Calculated properties

crystal & symmetry & case & theory & result & expt. \\
\hline
orthorhombic CoGeNS$_{2}$ & Pmm2 & - & r²SCAN+rVV10 & calculated density 4.56 g/cm^3; signed distance to the hull of all other phases (positive above) 146 meV atom⁻¹; cohesion energy 4.27 eV per atom; density of states at the Fermi level 0.25 per eV per atom & - \\
Te2SO7 & Pmn21 & no spin & r²SCAN+rVV10 & calculated density 4.65 g/cm^3; cohesion energy 4.07 eV per atom & Te2SO7 (Pmn21): density = 4.61 g/cm³ (calculated from X-ray cell) \\
Fe3Co2Rh3 & Cmmm & - & DFT-r2SCAN & calculated density 9.61 g/cm^3; signed distance to the hull of all other phases (positive above) 77 meV atom⁻¹; cohesion energy 5.07 eV per atom; density of states at the Fermi level 0.57 per eV per atom & - \\
hexagonal ScPdB & P-62m & - & DFT-r2SCAN & calculated density 6.67 g/cm^3; signed distance to the hull of all other phases (positive above) 237 meV atom⁻¹; cohesion energy 5.44 eV per atom; density of states at the Fermi level 0.45 per eV per atom & - \\
Y2TaTe5 & P-1 & - & r²SCAN+rVV10 & calculated density 6.31 g/cm^3; signed distance to the hull of all other phases (positive above) 112 meV atom⁻¹; cohesion energy 4.79 eV per atom & - \\
orthorhombic YNiIr & Imma & - & DFT-r2SCAN & calculated density 11.46 g/cm^3; cohesion energy 5.97 eV per atom; density of states at the Fermi level 0.803 per eV per atom & - \\
monoclinic Mo$_{3}$As$_{5}$ & C2/m & - & r²SCAN+rVV10 & calculated density 7.67 g/cm^3; signed distance to the hull of all other phases (positive above) 101 meV atom⁻¹; cohesion energy 4.37 eV per atom; density of states at the Fermi level 0.19 per eV per atom & - \\
rhombohedral SbAs & R-3m & - & r²SCAN+rVV10 & calculated density 6.24 g/cm^3; signed distance to the hull of all other phases (positive above) 12 meV atom⁻¹; cohesion energy 2.91 eV per atom; density of states at the Fermi level 0.07 per eV per atom & SbAs (allemontite, R-3m): density = 6.277 g/cm³ (calculated from lattice constants, X-ray density) \\
monoclinic CuNbO$_{4}$ & P2/c & - & DFT-r2SCAN & calculated density 5.62 g/cm^3; signed distance to the hull of all other phases (positive above) 109 meV atom⁻¹; cohesion energy 5.45 eV per atom & - \\
orthorhombic PbIn$_{2}$S$_{4}$ & Cmcm & - & DFT-r2SCAN & calculated density 5.90 g/cm^3; signed distance to the hull of all other phases (positive above) 28 meV atom⁻¹; cohesion energy 3.50 eV per atom & PbIn2S4 (monoclinic): density = 5.5 g/cm³ \\
YMgRh2IrZn & P3m1 & - & DFT-r2SCAN & calculated density 10.01 g/cm^3; signed distance to the hull of all other phases (positive above) 118 meV atom⁻¹; cohesion energy 4.75 eV per atom; density of states at the Fermi level 0.46 per eV per atom & - \\
trigonal Fe$_{2}$Rh & P-3m1 & - & DFT-r2SCAN & calculated density 9.22 g/cm^3; signed distance to the hull of all other phases (positive above) 2 meV atom⁻¹; cohesion energy 5.12 eV per atom; density of states at the Fermi level 0.22 per eV per atom & - \\
YInW2N6 & P21/m & - & DFT-r2SCAN & calculated density 8.00 g/cm^3; signed distance to the hull of all other phases (positive above) 38 meV atom⁻¹; cohesion energy 5.85 eV per atom & - \\
Al2WN4 & P4122 & - & DFT-r2SCAN & calculated density 6.79 g/cm^3; signed distance to the hull of all other phases (positive above) 190 meV atom⁻¹; cohesion energy 5.84 eV per atom & - \\
trigonal Pd$_{2}$ZrO$_{6}$ & P-31m & no spin & r²SCAN+U & calculated density 6.53 g/cm^3 & - \\
tetragonal Zr$_{2}$AuIn$_{2}$ & I4$_{1}$/amd & - & DFT-r2SCAN & calculated density 8.90 g/cm^3; signed distance to the hull of all other phases (positive above) 183 meV atom⁻¹; cohesion energy 4.28 eV per atom; density of states at the Fermi level 0.65 per eV per atom & - \\
tetragonal Sc$_{2}$Ge & I4/mmm & - & DFT-r2SCAN & calculated density 4.34 g/cm^3; cohesion energy 4.74 eV per atom; density of states at the Fermi level 0.722 per eV per atom & - \\
CuZn3O3 & Cm & - & DFT-r2SCAN & calculated density 6.19 g/cm^3; signed distance to the hull of all other phases (positive above) 56 meV atom⁻¹; cohesion energy 3.75 eV per atom; density of states at the Fermi level 0.06 per eV per atom & - \\
Ba2Cu2Se3 & Imm2 & - & DFT-r2SCAN & calculated density 4.94 g/cm^3; signed distance to the hull of all other phases (positive above) 58 meV atom⁻¹; cohesion energy 4.15 eV per atom & - \\
orthorhombic BaCrVOS$_{2}$ & Imma & - & DFT-r2SCAN & calculated density 4.87 g/cm^3; cohesion energy 4.98 eV per atom; density of states at the Fermi level 0.096 per eV per atom & - \\
monoclinic Ba$_{5}$Zr$_{2}$P$_{3}$ & P2$_{1}$/c & - & DFT-r2SCAN & calculated density 3.79 g/cm^3; signed distance to the hull of all other phases (positive above) 63 meV atom⁻¹; cohesion energy 4.09 eV per atom; density of states at the Fermi level 0.32 per eV per atom & - \\
Li3Sc5W12Si16 & P1 & - & DFT-PBEsol & calculated density 8.87 g/cm^3; signed distance to the hull of all other phases (positive above) 47 meV atom⁻¹; density of states at the Fermi level 0.31 per eV per atom & - \\
orthorhombic Zr$_{2}$OSe$_{3}$ & Ibam & - & r²SCAN+rVV10 & calculated density 6.41 g/cm^3; signed distance to the hull of all other phases (positive above) 196 meV atom⁻¹; cohesion energy 5.75 eV per atom; density of states at the Fermi level 0.24 per eV per atom & - \\
orthorhombic Y$_{3}$CuAs$_{2}$O$_{2}$ & Pnma & - & r²SCAN+rVV10 & calculated density 5.83 g/cm^3; signed distance to the hull of all other phases (positive above) 164 meV atom⁻¹; cohesion energy 5.86 eV per atom & - \\